Relaxed structures from a DFT study of Al substituting for Mo at the coincidence interface of tetragonal MoSi2(110) with N-terminated WC-type TaN(0001)

They can include metastable forms and reference structures, such as a clean host or a free molecule. Learned potentials proposed many of the starting structures, and made any amorphous part.

A periodic cell (AlMo25N36Si52Ta27), relaxed in r2SCAN with the first 30 atoms held:
141
Lattice="9.0347 0 0 4.4959 7.8367 0 0.5034 -0.3891 24.8409" pbc="T T T"
Ta 1.524 0.861 20.766
Ta 4.496 0.863 20.803
Ta 2.999 3.505 20.783
Ta 9.02 3.482 20.843
Ta 4.472 6.081 20.781
Ta 7.511 6.122 20.767
Ta 10.539 6.083 20.791
Ta 7.519 0.87 20.866
Ta 6.007 3.479 20.857
N 9.16 1.657 22.003
N 10.509 4.342 21.984
N 4.483 4.357 21.986
N 7.504 4.51 22
N 12.018 6.946 21.991
N 2.969 1.717 22.114
N 5.902 1.678 22.077
N 5.995 6.963 22.062
N 8.972 6.95 22.118
Mo 2.975 -0.02 23.654
Si 9.589 1.343 23.716
Si 7.448 5.036 23.714
Si 5.285 6.551 23.707
Si 5.327 1.342 23.775
Si 2.987 2.552 23.764
Si 9.707 6.548 23.767
Mo 9.79 3.927 23.936
Mo 7.496 -0.088 23.971
Mo 5.165 3.935 23.969
Si 11.974 5.192 24.121
Si 7.537 2.621 24.21
Si 3.574 1.017 1.244
Si 5.876 7.582 1.18
Si 8.131 0.999 1.301
Mo 5.838 2.328 1.344
Mo 10.382 2.338 1.266
Si 3.607 3.64 1.304
Si 10.347 4.939 1.349
Si 5.826 4.977 1.301
Mo 8.108 6.264 1.266
Mo 12.637 6.266 1.349
Si 10.362 7.576 1.304
Si 8.143 3.663 1.405
Mo 2.479 0.39 3.543
Si 9.274 1.698 3.548
Si 2.458 2.989 3.543
Si 9.218 6.914 3.54
Mo 6.995 0.397 3.569
Si 4.736 1.698 3.578
Si 6.969 2.991 3.583
Mo 4.732 4.303 3.571
Mo 9.249 4.311 3.572
Si 6.993 5.632 3.55
Si 11.526 5.63 3.569
Si 4.716 6.918 3.566
Si 3.593 1.043 5.813
Si 8.117 1.045 5.816
Mo 5.862 2.36 5.83
Mo 10.381 2.361 5.809
Si 3.619 3.677 5.83
Si 8.134 3.672 5.826
Si 5.842 4.966 5.828
Si 10.375 4.969 5.836
Mo 8.116 6.274 5.809
Mo 12.634 6.279 5.829
Si 5.861 7.59 5.825
Si 10.385 7.592 5.819
Si 9.244 6.936 8.045
Mo 2.485 0.402 8.053
Mo 7.008 0.408 8.082
Si 4.734 1.724 8.108
Si 9.257 1.706 8.074
Si 2.455 3.006 8.061
Si 6.994 3.024 8.081
Mo 4.73 4.343 8.114
Mo 9.262 4.335 8.08
Si 7.004 5.645 8.072
Si 11.531 5.644 8.145
Si 4.722 6.938 8.134
Si 10.27 7.658 10.236
Mo 5.836 2.421 10.274
Mo 10.373 2.352 10.261
Si 3.525 3.542 10.303
Si 8.164 3.653 10.324
Si 5.992 5.04 10.346
Mo 8.149 6.282 10.27
Si 3.544 1.022 10.38
Si 8.112 1.11 10.363
Si 10.38 4.858 10.389
Mo 12.676 6.337 10.399
Si 5.92 7.618 10.385
Si 4.601 4.487 12.09
Si 6.074 1.112 12.255
Mo 10.62 6.396 12.307
Si 8.112 5.661 12.617
Si 10.535 2.554 12.822
Al 13.488 7.628 12.75
N 9.146 1.657 13.69
N 10.506 4.181 13.73
N 6.008 1.698 13.845
N 2.836 1.811 13.802
N 4.521 4.347 13.798
N 7.569 4.445 13.762
N 9.021 6.816 13.787
N 5.877 6.975 13.852
N 12.025 6.957 13.855
Ta 4.451 0.849 15.024
Ta 6.033 3.467 15.017
Ta 8.969 3.466 15.044
Ta 1.51 0.809 15.094
Ta 7.512 0.873 15.099
Ta 3.025 3.479 15.054
Ta 10.526 6.038 15.093
Ta 4.468 6.055 15.107
Ta 7.45 6.124 15.097
N 3.008 1.728 16.527
N 6.003 1.718 16.511
N 9.02 1.726 16.531
N 4.513 4.325 16.517
N 7.509 4.345 16.513
N 10.509 4.323 16.514
N 9.004 6.959 16.519
N 5.98 6.949 16.564
N 12.008 6.963 16.551
Ta 1.494 0.862 17.941
Ta 4.509 0.861 17.928
Ta 2.998 3.468 17.925
Ta 6.008 3.468 17.933
Ta 9.012 3.47 17.935
Ta 4.488 6.08 17.944
Ta 7.502 6.085 17.94
Ta 10.51 6.086 17.94
Ta 7.513 0.863 17.956
N 3.006 1.748 19.338
N 4.503 4.341 19.33
N 10.517 4.342 19.331
N 5.986 6.953 19.333
N 9.021 6.96 19.342
N 12.017 6.959 19.341
N 6.007 1.736 19.374
N 9.025 1.738 19.359
N 7.51 4.348 19.352

A periodic cell (AlMo25N36Si52Ta27), relaxed in r2SCAN with the first 30 atoms held:
141
Lattice="9.0347 0 0 4.4959 7.8367 0 0.5034 -0.3891 24.8409" pbc="T T T"
Ta 1.524 0.861 20.766
Ta 4.496 0.863 20.803
Ta 2.999 3.505 20.783
Ta 9.02 3.482 20.843
Ta 4.472 6.081 20.781
Ta 7.511 6.122 20.767
Ta 10.539 6.083 20.791
Ta 7.519 0.87 20.866
Ta 6.007 3.479 20.857
N 9.16 1.657 22.003
N 10.509 4.342 21.984
N 4.483 4.357 21.986
N 7.504 4.51 22
N 12.018 6.946 21.991
N 2.969 1.717 22.114
N 5.902 1.678 22.077
N 5.995 6.963 22.062
N 8.972 6.95 22.118
Mo 2.975 -0.02 23.654
Si 9.589 1.343 23.716
Si 7.448 5.036 23.714
Si 5.285 6.551 23.707
Si 5.327 1.342 23.775
Si 2.987 2.552 23.764
Si 9.707 6.548 23.767
Mo 9.79 3.927 23.936
Mo 7.496 -0.088 23.971
Mo 5.165 3.935 23.969
Si 11.974 5.192 24.121
Si 7.537 2.621 24.21
Si 3.566 0.987 1.249
Si 5.868 7.554 1.187
Si 8.124 0.97 1.308
Mo 5.831 2.299 1.345
Mo 10.374 2.31 1.271
Si 3.6 3.612 1.306
Si 5.817 4.949 1.309
Mo 8.1 6.233 1.271
Si 10.355 7.549 1.307
Si 8.136 3.633 1.411
Si 10.341 4.911 1.353
Mo 12.629 6.237 1.357
Si 9.203 6.86 3.547
Mo 2.464 0.335 3.551
Mo 6.979 0.342 3.579
Si 4.72 1.643 3.586
Si 9.258 1.643 3.56
Si 2.441 2.933 3.552
Si 6.952 2.935 3.591
Mo 4.715 4.248 3.58
Mo 9.233 4.256 3.581
Si 6.978 5.577 3.559
Si 11.511 5.575 3.577
Si 4.7 6.863 3.577
Si 3.566 0.961 5.833
Si 8.094 0.964 5.839
Mo 5.838 2.279 5.843
Mo 10.359 2.277 5.825
Si 3.591 3.593 5.839
Si 8.11 3.588 5.837
Si 5.816 4.881 5.841
Si 10.35 4.887 5.846
Mo 8.093 6.198 5.82
Mo 12.614 6.197 5.843
Si 5.839 7.511 5.836
Si 10.364 7.511 5.829
Mo 2.446 0.307 8.093
Mo 6.979 0.304 8.106
Si 4.7 1.606 8.095
Si 9.231 1.606 8.101
Si 2.419 2.895 8.104
Si 6.963 2.913 8.115
Mo 4.693 4.226 8.135
Mo 9.227 4.214 8.076
Si 6.984 5.544 8.051
Si 11.487 5.537 8.139
Si 9.227 6.842 8.072
Si 4.697 6.837 8.158
Mo 8.11 6.171 10.241
Mo 5.814 2.286 10.29
Si 5.962 4.957 10.271
Si 3.558 0.898 10.367
Si 8.105 0.966 10.385
Mo 10.327 2.237 10.36
Si 3.451 3.463 10.351
Si 8.137 3.575 10.354
Si 10.304 4.865 10.364
Mo 12.592 6.122 10.373
Si 10.327 7.474 10.363
Si 5.907 7.45 10.539
Si 4.887 4.066 12.047
Si 6.663 1.393 12.291
Si 8.122 5.848 12.642
Mo 9.017 0.099 12.683
Al 11.839 5.418 12.701
Si 10.647 2.583 12.807
N 10.646 4.263 13.652
N 4.473 4.4 13.714
N 7.605 4.523 13.746
N 6.068 1.738 13.838
N 2.911 1.853 13.791
N 9.184 1.879 13.775
N 8.987 6.894 13.788
N 12.012 6.93 13.819
N 6.007 7.004 13.811
Ta 4.492 0.89 14.991
Ta 6.06 3.525 15.015
Ta 9.022 3.569 15.038
Ta 1.532 0.889 15.094
Ta 7.564 0.906 15.094
Ta 3.054 3.492 15.098
Ta 4.534 6.14 15.059
Ta 10.492 6.127 15.068
Ta 7.486 6.16 15.118
N 3.03 1.761 16.515
N 6.031 1.762 16.499
N 9.031 1.764 16.54
N 4.546 4.373 16.493
N 7.525 4.378 16.507
N 10.532 4.38 16.499
N 9.026 7.005 16.511
N 12.034 7.015 16.532
N 5.985 7.001 16.554
Ta 1.507 0.895 17.939
Ta 4.526 0.891 17.923
Ta 3.014 3.5 17.928
Ta 6.024 3.498 17.929
Ta 9.029 3.5 17.933
Ta 4.501 6.112 17.929
Ta 7.513 6.116 17.944
Ta 10.529 6.118 17.929
Ta 7.528 0.894 17.951
N 3.017 1.763 19.335
N 4.512 4.36 19.324
N 7.519 4.364 19.348
N 10.527 4.364 19.325
N 5.992 6.971 19.327
N 9.03 6.978 19.337
N 12.025 6.977 19.331
N 6.015 1.753 19.369
N 9.034 1.758 19.353

A periodic cell (AlMo25N36Si52Ta27), relaxed in r2SCAN with the first 30 atoms held:
141
Lattice="9.0347 0 0 4.4959 7.8367 0 0.5034 -0.3891 24.8409" pbc="T T T"
Ta 1.524 0.861 20.766
Ta 4.496 0.863 20.803
Ta 2.999 3.505 20.783
Ta 9.02 3.482 20.843
Ta 4.472 6.081 20.781
Ta 7.511 6.122 20.767
Ta 10.539 6.083 20.791
Ta 7.519 0.87 20.866
Ta 6.007 3.479 20.857
N 9.16 1.657 22.003
N 10.509 4.342 21.984
N 4.483 4.357 21.986
N 7.504 4.51 22
N 12.018 6.946 21.991
N 2.969 1.717 22.114
N 5.902 1.678 22.077
N 5.995 6.963 22.062
N 8.972 6.95 22.118
Mo 2.975 -0.02 23.654
Si 9.589 1.343 23.716
Si 7.448 5.036 23.714
Si 5.285 6.551 23.707
Si 5.327 1.342 23.775
Si 2.987 2.552 23.764
Si 9.707 6.548 23.767
Mo 9.79 3.927 23.936
Mo 7.496 -0.088 23.971
Mo 5.165 3.935 23.969
Si 11.974 5.192 24.121
Si 7.537 2.621 24.21
Si 3.566 1.003 1.236
Si 5.87 7.57 1.176
Si 8.122 0.986 1.302
Mo 10.374 2.325 1.277
Si 3.601 3.627 1.302
Si 10.337 4.924 1.345
Si 5.817 4.962 1.302
Mo 8.1 6.25 1.276
Si 10.355 7.564 1.301
Mo 5.831 2.314 1.35
Si 8.136 3.649 1.403
Mo 12.627 6.252 1.355
Si 2.442 2.959 3.544
Si 9.198 6.889 3.54
Mo 2.464 0.363 3.555
Mo 6.977 0.373 3.584
Si 4.719 1.673 3.577
Si 9.26 1.674 3.551
Si 6.951 2.966 3.582
Mo 4.715 4.276 3.586
Mo 9.231 4.284 3.581
Si 6.979 5.604 3.551
Si 11.51 5.603 3.552
Si 4.702 6.892 3.551
Si 3.559 1.001 5.828
Si 8.099 1.012 5.822
Mo 10.361 2.321 5.833
Si 3.588 3.633 5.838
Si 8.116 3.637 5.833
Si 5.823 4.926 5.839
Si 10.338 4.919 5.81
Mo 8.088 6.234 5.832
Mo 12.614 6.233 5.825
Si 5.853 7.558 5.8
Si 10.354 7.551 5.815
Mo 5.833 2.329 5.856
Si 11.462 5.576 7.986
Si 4.716 6.905 7.985
Mo 2.435 0.334 8.109
Mo 6.996 0.329 8.075
Si 4.697 1.652 8.066
Si 9.243 1.653 8.107
Si 2.436 2.958 8.146
Si 6.982 2.97 8.062
Mo 9.253 4.282 8.107
Si 6.961 5.589 8.131
Si 9.212 6.879 8.071
Mo 4.666 4.336 8.181
Mo 5.851 2.294 10.144
Al 12.553 6.35 10.176
Si 3.588 1.013 10.343
Si 8.083 3.593 10.325
Mo 8.119 6.206 10.313
Si 10.198 7.652 10.282
Si 8.069 1.161 10.367
Mo 10.348 2.28 10.35
Si 3.627 3.442 10.498
Si 10.237 4.72 10.49
Si 5.947 4.792 10.493
Si 6.094 7.567 10.655
Si 6.441 1.115 12.227
Si 4.32 4.92 12.191
Mo 10.823 6.352 12.248
Mo 8.782 -0.13 12.381
Si 8.03 5.794 12.682
Si 10.547 2.595 12.865
N 10.546 4.221 13.729
N 9.068 6.859 13.748
N 6.045 1.7 13.802
N 9.173 1.785 13.774
N 2.848 1.85 13.807
N 4.512 4.41 13.821
N 7.577 4.488 13.77
N 12.038 6.945 13.894
N 5.949 6.999 13.856
Ta 4.488 0.884 14.998
Ta 6.042 3.493 14.997
Ta 1.515 0.816 15.073
Ta 7.556 0.904 15.088
Ta 3.067 3.507 15.06
Ta 8.974 3.531 15.051
Ta 4.524 6.114 15.1
Ta 7.496 6.141 15.133
Ta 10.528 6.058 15.098
N 3.027 1.741 16.519
N 6.022 1.737 16.495
N 9.031 1.751 16.543
N 10.525 4.349 16.513
N 4.534 4.355 16.518
N 7.518 4.362 16.523
N 9.034 6.978 16.518
N 6.003 6.971 16.573
N 12.026 6.983 16.552
Ta 1.507 0.879 17.938
Ta 4.522 0.877 17.921
Ta 3.012 3.482 17.924
Ta 6.017 3.481 17.928
Ta 9.023 3.484 17.94
Ta 4.5 6.098 17.944
Ta 7.516 6.099 17.95
Ta 10.526 6.103 17.942
Ta 7.526 0.877 17.952
N 3.014 1.755 19.336
N 4.51 4.349 19.329
N 10.526 4.352 19.332
N 5.994 6.964 19.335
N 9.029 6.972 19.343
N 12.024 6.97 19.341
N 6.013 1.744 19.371
N 9.034 1.747 19.358
N 7.516 4.355 19.353

A periodic cell (AlMo25N36Si52Ta27), relaxed in r2SCAN with the first 30 atoms held:
141
Lattice="9.0347 0 0 4.4959 7.8367 0 0.5034 -0.3891 24.8409" pbc="T T T"
Ta 1.524 0.861 20.766
Ta 4.496 0.863 20.803
Ta 2.999 3.505 20.783
Ta 9.02 3.482 20.843
Ta 4.472 6.081 20.781
Ta 7.511 6.122 20.767
Ta 10.539 6.083 20.791
Ta 7.519 0.87 20.866
Ta 6.007 3.479 20.857
N 9.16 1.657 22.003
N 10.509 4.342 21.984
N 4.483 4.357 21.986
N 7.504 4.51 22
N 12.018 6.946 21.991
N 2.969 1.717 22.114
N 5.902 1.678 22.077
N 5.995 6.963 22.062
N 8.972 6.95 22.118
Mo 2.975 -0.02 23.654
Si 9.589 1.343 23.716
Si 7.448 5.036 23.714
Si 5.285 6.551 23.707
Si 5.327 1.342 23.775
Si 2.987 2.552 23.764
Si 9.707 6.548 23.767
Mo 9.79 3.927 23.936
Mo 7.496 -0.088 23.971
Mo 5.165 3.935 23.969
Si 11.974 5.192 24.121
Si 7.537 2.621 24.21
Si 5.873 7.569 1.187
Si 3.57 1.003 1.251
Si 8.127 0.986 1.308
Mo 10.379 2.325 1.279
Si 3.606 3.628 1.309
Si 5.823 4.964 1.309
Mo 8.105 6.25 1.279
Si 10.36 7.564 1.309
Mo 5.836 2.315 1.353
Si 8.141 3.65 1.411
Si 10.344 4.926 1.355
Mo 12.633 6.252 1.36
Mo 2.473 0.365 3.561
Mo 6.987 0.371 3.588
Si 4.729 1.673 3.591
Si 9.268 1.673 3.564
Si 2.451 2.962 3.554
Si 6.961 2.965 3.593
Mo 4.726 4.279 3.59
Mo 9.242 4.285 3.589
Si 6.988 5.607 3.568
Si 11.52 5.604 3.58
Si 4.71 6.893 3.575
Si 9.209 6.889 3.552
Si 3.579 1.004 5.836
Si 8.104 1.006 5.838
Mo 10.374 2.318 5.84
Si 3.609 3.639 5.847
Si 8.124 3.637 5.841
Si 10.36 4.932 5.85
Mo 8.103 6.244 5.842
Mo 12.625 6.24 5.848
Si 5.854 7.552 5.84
Si 10.369 7.553 5.834
Mo 5.851 2.324 5.852
Si 5.834 4.929 5.854
Mo 2.467 0.355 8.131
Mo 6.988 0.364 8.101
Si 4.729 1.668 8.096
Si 9.245 1.664 8.083
Si 2.445 2.964 8.107
Si 6.977 2.978 8.112
Mo 4.719 4.291 8.148
Mo 9.243 4.28 8.1
Si 7.008 5.606 8.108
Si 11.513 5.598 8.115
Si 9.232 6.891 8.122
Si 4.705 6.889 8.164
Si 3.599 1.016 10.344
Si 8.094 1.117 10.319
Mo 10.339 2.306 10.327
Mo 5.832 2.363 10.272
Si 10.383 4.911 10.316
Si 3.48 3.558 10.375
Si 8.153 3.627 10.375
Si 6.01 4.932 10.364
Mo 8.173 6.218 10.375
Mo 12.638 6.277 10.36
Si 5.91 7.51 10.431
Si 10.395 7.559 10.386
Si 4.591 4.526 12.098
Si 6.638 1.381 12.278
Mo 8.729 -0.066 12.484
Al 2.927 -0.086 12.701
Si 10.443 2.59 12.796
Si 8.781 5.28 12.774
N 2.822 1.714 13.649
N 10.301 4.289 13.558
N 8.918 6.869 13.709
N 6.045 1.705 13.839
N 9.118 1.766 13.772
N 4.522 4.348 13.787
N 7.606 4.425 13.789
N 5.988 7.036 13.764
N 12.027 6.964 13.846
Ta 4.511 0.871 15.037
Ta 3.012 3.48 15.017
Ta 6.036 3.492 15.017
Ta 4.527 6.11 15.035
Ta 10.541 6.117 15.019
Ta 1.483 0.868 15.126
Ta 7.55 0.889 15.111
Ta 8.985 3.489 15.102
Ta 7.476 6.101 15.117
N 6.008 1.741 16.507
N 3.013 1.751 16.494
N 4.505 4.346 16.47
N 7.509 4.359 16.532
N 10.527 4.362 16.483
N 5.987 6.971 16.542
N 9.018 6.976 16.506
N 12.022 6.973 16.52
N 9.022 1.744 16.56
Ta 1.499 0.875 17.945
Ta 4.513 0.875 17.926
Ta 3 3.485 17.904
Ta 6.007 3.482 17.933
Ta 9.021 3.486 17.949
Ta 4.491 6.094 17.922
Ta 7.507 6.099 17.941
Ta 10.52 6.099 17.914
Ta 7.519 0.873 17.959
N 3.011 1.758 19.333
N 4.5 4.351 19.319
N 10.527 4.357 19.323
N 5.987 6.96 19.328
N 9.027 6.967 19.336
N 12.02 6.964 19.33
N 6.009 1.744 19.372
N 9.028 1.745 19.361
N 7.51 4.356 19.354

A periodic cell (AlMo25N36Si52Ta27), relaxed in r2SCAN with the first 30 atoms held:
141
Lattice="9.0347 0 0 4.4959 7.8367 0 0.5034 -0.3891 24.8409" pbc="T T T"
Ta 1.524 0.861 20.766
Ta 4.496 0.863 20.803
Ta 2.999 3.505 20.783
Ta 9.02 3.482 20.843
Ta 4.472 6.081 20.781
Ta 7.511 6.122 20.767
Ta 10.539 6.083 20.791
Ta 7.519 0.87 20.866
Ta 6.007 3.479 20.857
N 9.16 1.657 22.003
N 10.509 4.342 21.984
N 4.483 4.357 21.986
N 7.504 4.51 22
N 12.018 6.946 21.991
N 2.969 1.717 22.114
N 5.902 1.678 22.077
N 5.995 6.963 22.062
N 8.972 6.95 22.118
Mo 2.975 -0.02 23.654
Si 9.589 1.343 23.716
Si 7.448 5.036 23.714
Si 5.285 6.551 23.707
Si 5.327 1.342 23.775
Si 2.987 2.552 23.764
Si 9.707 6.548 23.767
Mo 9.79 3.927 23.936
Mo 7.496 -0.088 23.971
Mo 5.165 3.935 23.969
Si 11.974 5.192 24.121
Si 7.537 2.621 24.21
Si 5.853 7.562 1.19
Si 3.549 0.995 1.252
Si 8.108 0.978 1.312
Mo 5.816 2.308 1.347
Mo 10.357 2.318 1.275
Si 3.585 3.621 1.307
Si 5.801 4.958 1.312
Mo 8.084 6.242 1.274
Si 10.339 7.557 1.307
Si 8.119 3.642 1.414
Si 10.325 4.92 1.355
Mo 12.612 6.244 1.362
Mo 2.433 0.349 3.557
Mo 6.948 0.357 3.584
Si 4.689 1.658 3.589
Si 9.228 1.658 3.564
Si 2.411 2.948 3.556
Si 6.921 2.951 3.594
Mo 4.685 4.263 3.586
Mo 9.202 4.272 3.586
Si 6.947 5.592 3.564
Si 11.48 5.59 3.581
Si 4.669 6.878 3.585
Si 9.171 6.875 3.553
Si 3.522 0.983 5.837
Si 8.048 0.986 5.842
Mo 10.315 2.299 5.832
Si 3.547 3.617 5.847
Si 8.063 3.612 5.837
Mo 8.047 6.219 5.831
Si 5.794 7.531 5.845
Si 10.319 7.534 5.835
Mo 5.793 2.302 5.851
Si 5.772 4.905 5.853
Si 10.306 4.91 5.855
Mo 12.568 6.22 5.85
Mo 2.386 0.331 8.104
Mo 6.918 0.333 8.114
Si 4.644 1.642 8.106
Si 9.172 1.632 8.093
Si 2.363 2.925 8.108
Si 6.904 2.947 8.125
Mo 9.169 4.243 8.081
Mo 4.631 4.263 8.144
Si 6.923 5.574 8.081
Si 9.167 6.865 8.081
Si 11.432 5.573 8.155
Si 4.627 6.857 8.178
Mo 5.756 2.343 10.287
Si 10.235 4.835 10.327
Si 5.903 4.933 10.326
Mo 8.036 6.201 10.274
Si 3.481 0.936 10.382
Si 8.052 1.02 10.37
Mo 10.27 2.253 10.353
Si 3.408 3.468 10.365
Si 8.069 3.603 10.382
Mo 12.486 6.181 10.419
Si 10.225 7.582 10.363
Si 5.821 7.483 10.481
Si 4.564 4.4 12.085
Si 6.633 1.429 12.282
Al 10.685 6.06 12.515
Mo 8.912 0.122 12.669
Si 7.651 6.005 12.704
Si 10.658 2.67 12.802
N 10.596 4.32 13.662
N 6.147 6.914 13.711
N 9.079 6.856 13.705
N 6.076 1.746 13.849
N 2.917 1.874 13.76
N 9.188 1.863 13.756
N 4.567 4.37 13.794
N 7.564 4.531 13.785
N 12.001 6.924 13.809
Ta 1.58 0.863 15.046
Ta 4.519 0.896 14.987
Ta 6.075 3.519 15.03
Ta 9.031 3.563 15.025
Ta 4.565 6.118 15.013
Ta 7.595 0.913 15.086
Ta 3.07 3.519 15.069
Ta 10.558 6.092 15.116
Ta 7.574 6.135 15.173
N 9.061 1.75 16.527
N 3.043 1.756 16.494
N 6.046 1.751 16.501
N 4.562 4.374 16.489
N 7.551 4.371 16.527
N 10.55 4.364 16.507
N 6.019 6.986 16.528
N 9.07 7.003 16.523
N 12.067 7.005 16.527
Ta 1.524 0.887 17.922
Ta 4.54 0.888 17.921
Ta 7.546 0.887 17.947
Ta 3.027 3.494 17.92
Ta 6.038 3.492 17.934
Ta 9.046 3.49 17.934
Ta 4.521 6.107 17.916
Ta 10.55 6.112 17.941
Ta 7.532 6.112 17.955
N 3.023 1.759 19.329
N 9.046 1.752 19.348
N 4.52 4.359 19.321
N 10.537 4.358 19.326
N 6 6.969 19.322
N 9.04 6.978 19.342
N 12.039 6.975 19.331
N 6.024 1.748 19.369
N 7.53 4.359 19.352

A slab (AlMo25N36Si52Ta27), relaxed in r2SCAN with the first 30 atoms held:
141
Lattice="9.0347 0 0 4.4959 7.8367 0 0 0 36.56" pbc="T T F"
Ta 1.524 0.861 13.285
Ta 4.496 0.863 13.322
Ta 2.999 3.505 13.303
Ta 4.472 6.081 13.3
Ta 7.511 6.122 13.287
Ta 10.539 6.083 13.31
Ta 7.519 0.87 13.385
Ta 6.007 3.479 13.376
Ta 9.02 3.482 13.363
N 9.16 1.657 14.522
N 10.509 4.342 14.503
N 4.483 4.357 14.505
N 7.504 4.51 14.52
N 12.018 6.946 14.511
N 2.969 1.717 14.634
N 5.902 1.678 14.597
N 5.995 6.963 14.581
N 8.972 6.95 14.637
Si 9.589 1.343 16.235
Si 7.448 5.036 16.233
Si 5.285 6.551 16.226
Mo 7.471 7.817 16.174
Si 5.327 1.342 16.294
Si 2.987 2.552 16.283
Si 9.707 6.548 16.286
Mo 5.165 3.935 16.488
Mo 9.79 3.927 16.455
Mo 11.992 7.749 16.491
Si 11.974 5.192 16.64
Si 7.537 2.621 16.73
Al 9.028 0.007 5.428
N 9.028 1.596 6.388
N 5.872 7.044 6.377
N 12.149 7.043 6.383
N 2.988 1.731 6.498
N 6.034 1.733 6.516
N 7.489 4.341 6.49
N 10.554 4.339 6.479
N 4.505 4.372 6.503
N 9.018 7.003 6.479
Ta 4.509 0.864 7.484
Ta 2.993 3.484 7.474
Ta 6.02 3.487 7.5
Ta 9.021 3.494 7.513
Ta 7.519 6.09 7.502
Ta 10.507 6.087 7.501
Ta 1.57 0.911 7.579
Ta 7.455 0.914 7.592
Ta 4.499 6.013 7.574
N 6.018 6.955 9.042
N 12.004 6.959 9.049
N 3.002 1.737 9.102
N 6.022 1.743 9.121
N 9.023 1.763 9.057
N 4.508 4.355 9.104
N 7.524 4.359 9.093
N 10.504 4.361 9.083
N 9.011 6.95 9.084
Ta 2.996 3.484 10.448
Ta 4.496 6.098 10.449
Ta 7.512 6.095 10.444
Ta 10.515 6.095 10.444
Ta 1.498 0.87 10.452
Ta 4.512 0.868 10.463
Ta 7.524 0.872 10.477
Ta 6.014 3.484 10.475
Ta 9.019 3.487 10.459
N 5.991 6.961 11.848
N 6.013 1.74 11.904
N 9.03 1.743 11.88
N 3.007 1.755 11.862
N 4.5 4.354 11.855
N 7.515 4.358 11.878
N 10.523 4.354 11.854
N 9.024 6.963 11.863
N 12.021 6.965 11.858
Si 6.376 7.184 18.543
Si 4.073 0.617 18.607
Mo 1.847 1.939 18.633
Mo 8.607 5.865 18.632
Si 8.631 0.6 18.666
Mo 6.338 1.93 18.707
Si 4.107 3.242 18.666
Si 10.846 4.541 18.712
Si 6.325 4.579 18.666
Mo 4.101 5.866 18.713
Si 10.861 7.178 18.667
Si 8.642 3.264 18.77
Si 5.232 1.29 20.943
Si 9.768 1.29 20.916
Si 2.953 2.582 20.908
Si 7.464 2.584 20.95
Mo 5.226 3.896 20.941
Mo 9.743 3.903 20.94
Si 7.487 5.223 20.919
Si 12.019 5.22 20.931
Si 5.212 6.51 20.929
Si 9.712 6.506 20.908
Mo 7.47 7.819 20.914
Mo 11.985 7.824 20.937
Si 4.089 0.631 23.177
Si 8.611 0.632 23.186
Mo 6.359 1.94 23.201
Mo 1.837 1.951 23.188
Si 4.109 3.257 23.196
Si 8.62 3.255 23.196
Si 6.34 4.547 23.208
Si 10.863 4.55 23.206
Mo 4.09 5.864 23.192
Mo 8.607 5.85 23.187
Si 6.354 7.17 23.185
Si 10.871 7.172 23.186
Si 9.747 1.292 25.442
Si 9.708 6.51 25.427
Mo 7.472 7.815 25.408
Si 5.235 1.302 25.473
Si 2.971 2.588 25.459
Si 7.472 2.605 25.47
Mo 5.213 3.913 25.461
Mo 9.737 3.916 25.482
Si 7.471 5.206 25.496
Si 12.03 5.223 25.471
Si 5.21 6.511 25.471
Mo 11.987 7.822 25.451
Mo 1.846 1.884 27.607
Si 10.975 4.447 27.62
Si 10.76 7.224 27.612
Si 4.048 0.609 27.698
Si 8.643 0.613 27.72
Mo 6.393 1.945 27.657
Mo 4.082 5.863 27.72
Mo 8.608 5.906 27.675
Si 6.386 7.149 27.66
Si 4.179 3.097 27.849
Si 8.62 3.186 27.813
Si 6.317 4.566 27.782
Si 6.888 0.439 29.61
Mo 10.784 5.821 29.617
Si 10.467 3.198 29.67
Si 3.798 4.442 29.759
Si 8.535 4.569 29.825
